DFT results

| Crystal | Space group | Case | Functional | Remark | Result |
|---|---|---|---|---|---|
| TbNb4S8 | P63/mmc | (0001) surface | RPBE | on (0001), nearest to Tb | DFT-RPBE CO<sub>2</sub> dissociation barrier starting from the gas-phase molecule 0.78 eV; DFT-RPBE CO<sub>2</sub> dissociation barrier relative to the adsorbed molecule 1.79 eV; E<sub>TS</sub> for CO<sub>2</sub> dissociation in RPBE 0.78 eV; DFT-RPBE energy of side-by-side CO<sub>2</sub> dissociation products 0.63 eV |
| EuNi2As2 | P4/nmm | (100) surface | RPBE | on (100), nearest to Ni | DFT-RPBE CO<sub>2</sub> dissociation barrier starting from the gas-phase molecule 0.14 eV; DFT-RPBE CO<sub>2</sub> dissociation barrier relative to the adsorbed molecule 0.78 eV; E<sub>TS</sub> for CO<sub>2</sub> dissociation in RPBE 0.14 eV; DFT-RPBE energy of side-by-side CO<sub>2</sub> dissociation products -0.23 eV |
| cubic CuLa<sub>2</sub>Pd<sub>6</sub> | Fm-3m, no. 225 | (111)-oriented surface | RPBE | on (111), nearest to Pd | DFT-RPBE CO<sub>2</sub> dissociation barrier starting from the gas-phase molecule 0.43 eV; DFT-RPBE CO<sub>2</sub> dissociation barrier relative to the adsorbed molecule 0.80 eV; E<sub>TS</sub> for CO<sub>2</sub> dissociation in RPBE 0.43 eV |
| cubic GeNi<sub>4</sub>Zn<sub>3</sub> | Im-3m, no. 229 | (110)-oriented surface | RPBE | on the NiZn side of (110), C next to Ni, O to Ni and Zn | DFT-RPBE CO<sub>2</sub> dissociation barrier starting from the gas-phase molecule 1.2 eV; E<sub>TS</sub> for CO<sub>2</sub> dissociation in RPBE 1.20 eV; DFT-RPBE energy of side-by-side CO<sub>2</sub> dissociation products 0.28 eV |
| Mn3V3O8 | P-1 | (001) surface | RPBE | on (001), next to Mn | DFT-RPBE CO<sub>2</sub> dissociation barrier starting from the gas-phase molecule 0.27 eV; DFT-RPBE CO<sub>2</sub> dissociation barrier relative to the adsorbed molecule 1.21 eV; E<sub>TS</sub> for CO<sub>2</sub> dissociation in RPBE 0.27 eV; DFT-RPBE energy of side-by-side CO<sub>2</sub> dissociation products -0.18 eV |